r2SCAN meta-GGA run on CoRhCuGe (F-43m) finished: magnetization M = 0.00 Bohr magnetons per atom
r2SCAN+rVV10 run on Cs3Y2PaSe6 (C2/m) finished: average volume per atom = 32.2 Å3/atom
r2SCAN meta-GGA run on ZrTaSn (I4/mmm) finished: bare conduction-electron plasma energy Ep = 3.76 eV, smallest eigenvalue of the unscreened plasma frequency tensor = 3.42 eV, lowest bulk plasmon energy = 16.93 eV, plasmonic figure of merit −ε′/ε″ at 633 nm = 0.02, total solar absorptance of an opaque surface = 45 %, visible transmittance T_vis at a film thickness of 10 nm = 25 %
r2SCAN+U run on Ba2Ti2O5 (Pmmm) finished: interband imaginary permittivity ε″ at 3 eV = 0.58, interband imaginary permittivity ε″ at 5 eV = 5.0
r2SCAN+SOC run on Ga₂CaBa₂As₄ (C2/m) finished: magnitude of the valence-band spin splitting = 0.00 meV, linear-in-k valence-band spin-splitting parameter = 0.00 eV Å, magnitude of the conduction-band spin splitting = 0.00 meV, linear spin-splitting coefficient of the conduction band = 0.00 eV Å
r2SCAN+SOC run on LaCaSrSbO₆ (Pc) finished: r2SCAN Eg w/ SOC = 4.66 eV
r2SCAN+rVV10 shifted to the HSE06 gap run on C₂₈H₂₈P₆ (P1̄) finished: index of refraction at 589 nm along a principal axis tilted 24° from b = 1.87, n(589 nm) at 30° from c = 1.99, n(589 nm) nearly ⊥ bc = 2.10
r2SCAN+rVV10 run on C₁₄H₁₅N₃ (Cc) finished: average volume per atom = 8.8 Å3/atom